According to DFT (PBEsol), the band of the skeletal bend at N bonded to two C and Si (mixed with the skeletal bend at Si bonded to two C, N and O; rock of CH3 bonded to C; one mode per cell) at the reacting site after the step O-H* + SiMe3(NEt2) → O-SiMe2(NEt2)* + CH4 on OH-terminated α-cristobalite SiO2(101) with 4.9 single Si-OH groups per nm² (1.6 nm² per periodic cell) (remark: not checked against measurements; the product may have lower forms; rough, from few k-points) has an absolute IR intensity A per cell (E ∥ surface, both directions summed) of 29 km/mol.
According to DFT (PBEsol), the band of the umbrella of CH3 bonded to N (mixed with the antisymmetric deformation of CH3 bonded to N; 6 modes per cell) at the reacting site after the step HfCp(NMe2)3 → Hf(C5H5)(NMe2)2* + NMe2* on p(2×2) asymmetric-dimer phase of bare Si(100) (1.2 nm² per periodic cell) (remark: not checked against measurements; the product may have lower forms; rough, from few k-points) has an absolute IR intensity A per cell (E ∥ surface, both directions summed) of 170 km/mol.
At the DFT (PBEsol) level, the band of the Si-N stretch of NH bonded to Mo and Si (mixed with the Si-N stretch of NH2 bonded to Si; Mo-N stretch of NH bonded to Mo and Si; one mode per cell) at the reacting site after the step N-H* + Mo(NtBu)2(NMe2)2 → N-Mo(NtBu)2(NMe2)* + HNMe2 on β-Si3N4(0001) with NH2 and NH coverages of 6.0 and 6.0 nm⁻² (1.5 nm² per periodic cell) (remark: not checked against measurements; the product may have lower forms) shows an infrared band strength per cell for out-of-plane polarisation of 180 km/mol.
At the rev-vdW-DF2 level, the band of the skeletal bend at Mo bonded to five F and two O (mixed with the skeletal bend at Hf bonded to F and six O; the higher in wavenumber of 2 such; one mode per cell) at the reacting site after the step O-H* + MoF6 → O-MoF5* + HF on hydroxylated monoclinic HfO2(-111), with 2.3 terminal OH and 2.3 bridging OH per nm² (1.3 nm² cell) (remark: not checked against measurements; other bonds also changed, which the equation doesn't show; the product may have lower forms; less sure, as it couples to atoms that were held) shows an infrared band strength per cell for out-of-plane polarisation of 8.4 km/mol.
According to rev-vdW-DF2, the band of the symmetric Ru-O stretch of O bonded to three Ru and Ti (the higher in wavenumber of 2 such; one mode per cell) at the reacting site after the step TiCl4 → TiCl3* + Cl* on ruthenium(0001) carrying a quarter monolayer of oxygen in hcp hollows, (2×2) (1.0 nm² per periodic cell) (remark: not checked against measurements; the product may have lower forms) has an infrared band strength per cell for out-of-plane polarisation of 3.2 km/mol.
At the rev-vdW-DF2 level, the band of the Ga-O stretch of OH bonded to Ga (mixed with the Al-C stretch of CH3 bonded to Al; the higher in wavenumber of 2 such; 2 modes per cell) at the reacting site after the step O-H* + O-AlMe2* → (O)2AlMe* + CH4 (earlier: AlMe3 monomer binds at O-H and loses Me as CH4) on amorphous InGaZnO4 with a surface OH density of 6.9 nm⁻² (1.2 nm² per periodic cell) (remark: not checked against measurements; one small patch, and a learned potential made the glass; the product may have lower forms) shows an infrared band strength per cell for out-of-plane polarisation of 13 km/mol.